Compound	Symmetry	System	Theory	Remark	Result
corundum (Al2O3)	-	Hf–Hf defect pair (Hf_Al–Hf_Al), charge +1, spin 1/2, about D3 symmetry, nucleus: Hf with 6 O at 2.01 to 2.15 Å, part of the defect and with the most spin, mean of 2 alike	DD-PBE0 on HSE06 geometries	hardly checked against measurements for such a metal; the orbital term is left out, and may be large; the isotropic part lacks core polarization	isotropic ¹⁷⁷Hf hyperfine coupling a 17.0 MHz; axial ¹⁷⁷Hf hyperfine coupling b (A∥ = a + 2b) 4.87 MHz
rutile SnO2	P42/mnm	Ga on Sn's site next to Nb on Sn's site, charge +1, spin 1/2, about Cs symmetry	HSE06	-	net spin on all the Ga atoms -0.01 electrons; net spin on all the Nb atoms 0.00 electrons; net spin on all the O atoms 1.02 electrons; net spin on all the Sn atoms -0.01 electrons
bixbyite In2O3	Ia-3	Ag on In's site, on the In site with 6 O neighbours at a mean 2.18 Å, net spin 0 μB at charge +2 and 1 μB at charge +1	HSE06	-	mass-weighted displacement ΔQ between the charge states (+2/+1) 1.97 amu^½ Å; largest displacement of an atom between the charge states (+2/+1) 0.23 Å
reaction [GeF(H2O)2]⁺ + F⁻ ⇌ [GeF2(H2O)] + H2O in aqueous solution	-	-	r2SCAN-D4/SMD//B3LYP-D4 with no outer waters	the same calculation in ωB97M-V/SMD missed its lab check; the method's mean absolute error on like measurements is 10.1 log units	log10 of the binding constant at 25 °C 25.6
pristine Ir(111) slab	-	band of the Ir-O stretch of O bonded to Ir and Mo (one mode per cell) at the reacting site after the step MoO2Cl* → MoO2* + Cl* (earlier: MoO2Cl2 dissociates at its bond to Cl), 1.0 nm² cell	PBEsol	such values missed their lab check in r2SCAN+rVV10; the product may have lower forms	harmonic wavenumber 374 cm-1
zincblende SiGe	-	B–vacancy defect pair (B_Ge–V_Ge), an ordered alloy, net spin 0 μB at charge -1 and 1 μB at charge -2, in a metastable form at charge -1	HISS	the same atoms are lower as another defect; the spin is unsure; the pair isn't bound at some charges; such barriers missed their lab check, and real ones can be far lower	Marcus capture barrier (hole capture at charge -2) 0.43 eV
clean AlN(10-10) slab	-	surface Al atom (bonded to 3 N, and to F of the adsorbate; level with the adsorbate-free surface's top heavy atom; one of 2 alike) beside reacted XeF2 (split into Xe (on Al) and 2 × F (on Al)), coverage 1.08 per nm²	r2SCAN+rVV10	other products may be lower	shortest bond length Al-N 1.87 Å; longest bond length Al-N 1.88 Å; bond length Al-F (to the adsorbate) 1.67 Å
amorphous In-Zn-O with In:Zn = 1:1	-	Zn atom (bonded to 3 O; to 4 O without the defect; 1.60 Å from the defect) at an O vacancy with one H 3.4 Å away (charge -1; as H on metal; the missing O was bonded to 3 In and 1 Zn; the metals nearest to the vacant site are Zn at 1.6 Å, In at 1.9 Å, In at 1.9 Å, In at 2.8 Å and In at 3.4 Å)	r²SCAN	such values missed their lab check; a learned potential made the glass; it may ionize in a larger cell; metals trap two of the electrons, and in HSE06 such forms are almost never as stable as charge +1	quadrupole coupling C_Q of ⁶⁷Zn 17.5 MHz; field-gradient asymmetry η 0.89
gaseous ZrCl2(NEtMe)	-	name: dichloro(ethylmethylamido)zirconium	CCSD(T)//ωB97X-D3(BJ)	not checked against measurements	vertical ionization energy 6.87 eV; adiabatic ionization energy (the cation is rearranged) 6.59 eV; vertical electron affinity 0.83 eV; adiabatic electron affinity 0.91 eV; anion vertical detachment energy 0.95 eV
isolated Co(ads) on biaxially strained Pt(111) (ε = −3%, compressive)	-	-	r2SCAN+rVV10	this method missed its lab check on metal adatoms; the program warned about an electronic state	adsorption energy from the free atom (negative if bound) -4.065 eV
HfO2	#29	Ti–H defect pair (Ti_Hf–H_i), charge -3, C1 symmetry, local vibrational mode: the 3rd highest of 3	RPBE at r2SCAN's lattice	-	harmonic wavenumber 1032 cm-1
Si	#227	90° Shockley partial dislocation with an Zr interstitial, Burgers vector 1/6⟨112⟩, line along ⟨110⟩, glide plane (111), core structure: glide set, with the single-period reconstruction, one defect per 15.4 Å of line	r²SCAN	-	distance from Zr to its nearest atom (in the bulk, charge +1) 2.52 Å; Löwdin charge of Zr (in the bulk, charge +1) 0.15 e; Hirshfeld moment of Zr (in the bulk, charge +1) 0.88 μB